Calculated properties

At the CHGNet 0.3.0 (machine-learned potential) level, K3NaH4 in #221 (remark: doubtful: the cell and its end members may not have kept one structure) shows a mixing enthalpy with respect to Fm-3m KH and Fm-3m NaH of 22.39 meV/atom.